First-principles data

Crystal & Space group & System & Functional & Remark & Result \\
\hline
oxygen interstitial (O_i) in amorphous In-Zn oxide with In:Zn = 1:3 & - & site hosting a peroxo group at defect charge 0, one O having Zn neighbors at 1.98 and 2.00 Å, its partner Zn at 1.99 Å and In at 2.14 Å & DFT-HSE06 & a learned potential made the glass; not checked against measurements, and a related check on crystals missed; a single hole may be bound too weakly; one site in one model; includes a lasting rearrangement of the glass & acceptor level (0/1-) below E$_{c}$ 0.01 eV; double acceptor level (1-/2-) below E$_{c}$ 1.07 eV; acceptor level (0/1-) above E$_{v}$ 2.13 eV; double acceptor level (1-/2-) above E$_{v}$ 1.07 eV \\
palladium silicide & P$\bar{6}$2m & Fe$_{2}$P-type crystal, [0001] shear loading on (11$\bar{2}$0), cell otherwise free to relax & RPBE & not checked against measurements & engineering shear strain at peak shear stress 16.6 % \\
product-side complex in the gas-phase protolytic ligand exchange WCl$_{4}$F + HF → WCl$_{3}$F$_{2}$ + HCl & - & spin multiplicity 2 & ωB97X-D3(BJ) & - & interatomic distance R(W-Cl) for the bond cleaved during the reaction 2.68 Å; MBO(W–Cl) for the bond broken during the reaction 0.35; interatomic distance R(H-F) for the bond cleaved during the reaction 3.26 Å; MBO(H–F) for the bond broken during the reaction 0.00; W–F distance (bond formed in the reaction) 1.83 Å; Mayer bond order of the W–F bond formed in the reaction 1.09 \\
gaseous ZnCl2(CO) & - & name: carbonyldichlorozinc & G0W0@ωB97X-D3(BJ)//ωB97X-D3(BJ) & not checked against measurements & BE of occupied level 2 (levels counted from the highest, degeneracies grouped) 11.7 eV; BE of occupied level 3 (levels counted from the highest, degeneracies grouped) 11.9 eV; BE of occupied level 4 (levels counted from the highest, degeneracies grouped) 12.7 eV; BE of occupied level 5 (levels counted from the highest, degeneracies grouped) 13.2 eV; BE of occupied level 6 (levels counted from the highest, degeneracies grouped) 16.1 eV; BE of occupied level 7 (levels counted from the highest, degeneracies grouped) 18.1 eV \\